{"compound": "near-interface N vacancy complexed with 2 F atoms for Si3N4 on the polar faces of GaN", "system": "1.4 Å into the GaN from interface 1, the Ga face, (0001), of GaN against Si3N4", "method": "HISS", "remark": "one site in one model; the defect moves or rebonds away from this site; the same calculation in HSE06 missed its lab check", "E(+1/-1) − E_V, with E_V of GaN [eV]": 3.57}
{"compound": "F on N's site with added H near the interface of Al2O3 on GaN(0001)", "system": "0.4 Å into the GaN from interface 1, the Ga face, (0001), of GaN against Al2O3", "method": "HISS", "remark": "one site in one model; a metastable level in HSE06; includes a wider rearrangement of the stack; the same calculation in HSE06 missed its lab check", "E(0/-1) − E_V, with E_V of GaN [eV]": 3.09}